Calculated properties

Q: What does HSE06 on r2SCAN geometries give for an O atom (of a hydroxyl; neighbours In at 2.24 Å (which has 6 O), In at 2.25 Å (6 O), In at 2.25 Å (5 O); H at 0.977 Å; 0.98 Å from the defect) at interstitial H (charge +1; as a hydroxyl; nearest metals In at 2.8 Å, In at 2.8 Å, Ga at 2.8 Å, In at 2.9 Å and Ga at 2.9 Å) in amorphous InGaZnO4 of low density (4.75 g/cm³) (remark: such values missed their lab check; a learned potential made the glass)?
A: The ¹⁷O NMR quadrupolar coupling parameter C_Q is -5.45 MHz and the EFG asymmetry parameter η is 0.38.